Calculated properties

| Formula | System | Theory | Remark | Result |
|---|---|---|---|---|
| amorphous phase of In-Ga-Zn-O with 3:2:1 cation stoichiometry | In atom (bonded to 6 O; 2.56 Å from the defect) at interstitial H (charge -1; as a hydroxyl; nearest metals Ga at 2.3 Å, In at 2.3 Å, In at 2.6 Å, In at 2.9 Å and Ga at 2.9 Å) | LAK on r2SCAN geometries | such values missed their lab check, which had only other elements; a learned potential made the glass; it may ionize in a larger cell; metals trap two of the electrons, and in HSE06 such forms are almost never as stable as charge +1; the sign means little, as η is near 1 | quadrupole coupling constant C_Q of ¹¹⁵In -214 MHz |
| amorphous HfO2 with 6.7 OH per nm² | surface O atom (bonded to 2 H and Hf; donating 2 H bonds to O; 2.9 Å below the adsorbate-free surface's top heavy atom) beside reacted BuPO3H2 (split into C4H10O3P (on Hf) and H (on O)), coverage 0.42 per nm² | r2SCAN on r2SCAN+rVV10 geometries | one small patch, and a learned potential made the glass; other products may be lower | ground-state QTAIM charge of O -1.36 e; atoms-in-molecules (AIM) charge on O with the core vacancy present and its charge counted -0.87 e |
| h-BN | V_N–C_B, at the measured lattice, charge -1, spin 1/2, about C1 symmetry, nucleus: N with 3 B at 1.44 to 1.47 Å, 2.83 Å from the atom with the most spin | HSE06 hybrid DFT | this charge is never the stable one | isotropic ¹⁴N hfcc 0.68 MHz; ¹⁴N dipolar HFCC A_dip (A∥ = A_iso + 2A_dip) 1.49 MHz; ¹⁴N quadrupole coupling constant e²qQ/h -0.71 MHz; η_EFG 0.47; N↑ − N↓ in the atom's Voronoi cell 0.026 electrons; s-orbital spin population in the atom's PAW sphere 0.001 electrons |
| amorphous phase of In-Ga-Zn-O with 5:1:3 cation stoichiometry | interstitial H (charge -1; with two electrons trapped on metals) | r2SCAN meta-GGA | not checked against measurements; a learned potential made the glass; with the core hole its sign may differ; most sites may ionize in a larger cell; some sites aren't minima in HSE06; most sites include a lasting rearrangement of the glass; most sites are probably less stable than at charge +1 | 1σ spread of the initial-state O 1s core-level shift over 26 defect sites, each averaged over O within 4 Å of the defect excluding hydroxyl O, referenced to the same atoms without the defect 0.09 eV |
| gaseous Co(C13H19N2)2 (C13H19N2 has SMILES CC(C)N=c1cccccc1[N-]C(C)C) | from the crystal with space group P-1, 2 formula units per primitive cell | r2SCAN on an unrelaxed geometry taken from a crystal | - | S = 1/2 state energy relative to S = 3/2 71 kJ/mol; S = 5/2 state energy relative to S = 3/2 227 kJ/mol |
| parallel-oriented vdW heterobilayer of MgBr₂ on GaSe whose stacking order changes from AbbA BcA to AbbA CaB by in-plane translation | stacking sequence read from the bottom up, capital letters denote anions, lattice-matched by strain | optB86b-vdW | not checked against measurements | lattice constant a 3.791 Å; Δ(V_vac,top − V_vac,bottom) 17.7 mV; half the magnitude of the change in 2D out-of-plane polarization on switching 0.078 pC/m |
| amorphous form of In₂O₃ | O atom (bonded to 4 In; 3.38 Å from the defect) at an O vacancy (charge +2; the missing O was bonded to 3 In; nearest metals In at 2.2 Å, In at 2.4 Å, In at 2.6 Å, In at 3.0 Å and In at 3.4 Å) | r2SCAN meta-GGA | not checked against measurements; a learned potential made the glass; without the cell's charged background, about 0.2 eV higher per unit of positive charge; with the core hole its sign may differ | initial-state O 1s core-level binding energy shift relative to the O average in the defect-free film 0.36 eV; O 1s binding energy shift in the initial-state approximation, relative to the same atom without the defect 0.12 eV |
| α-cristobalite SiO₂(101) with an F coverage of 4.9 nm⁻² | ligand transfer F* + CCl4 → Cl* + CFCl3, which hands Cl to a top Si atom (originally bonded to 3 O and 1 F), 1.63 nm² surface cell | RPBE//r2SCAN+rVV10 | r2SCAN+rVV10 missed its lab check on barriers; the saddle may be that of another motion | barrier height measured from the adsorbed state 2.52 eV; ETS relative to the separated reactants 2.78 eV; reverse barrier from the adsorbed products 2.25 eV; overall barrier including desorption (largest rise from any state to a later one) 2.78 eV |
| free-standing (101) slab of polar orthorhombic (Pca21) ZrO₂ with 8 cation layers | polarization along c, NH substituted for O on both surfaces, 1 per surface per 37 Å² cell | HSE06 on r2SCAN+rVV10 geometries | not checked against measurements; it may have no barrier to the lower form; sensitive to the arrangement of H; only metastable | vacuum level on the side the polarization points toward minus that on the opposite side -1.70 eV |
| amorphous phase of In-Ga-Zn-O with 2:3:1 cation stoichiometry | O atom (bonded to 2 In, 1 Ga and 1 Zn; 3.36 Å from the defect) at interstitial H (charge -1; as H on metal; nearest metals In at 1.8 Å, Ga at 1.9 Å, In at 2.5 Å, Zn at 2.6 Å and In at 3.2 Å) | LAK on r2SCAN geometries | such values missed their lab check; a learned potential made the glass; usually not the lowest form at this charge | ¹⁷O QCC (C_Q) -3.22 MHz |
| Pt_Cu substitutional defect in amorphous Cu₅₀Zr₅₀ | sample mean, one value per site | r2SCAN meta-GGA | a learned potential made the glass | q_Bader(Pt) -2.12 e; Pt Bader volume 25.2 Å3; Pt magnetic moment 0 Bohr magnetons; separation of the platinum atom from its closest neighbor 2.59 Å |
| (0001) face of beta-Si₃N₄ carrying 6.0 NH₂ sites and 6.0 NH sites per nm² | band of the Si-N stretch of NH2 bonded to Si (mixed with the motion of the slab's own bonds; 5 modes per cell) at the reacting site before the step Ru(dmbd)(CO)3 → Ru(dmbd)(CO)2* + CO (dmbd = 2,3-dimethylbutadiene), cell area 1.5 nm² | DFT (PBEsol) | not checked against measurements | out-of-plane IR intensity per cell 86 km/mol |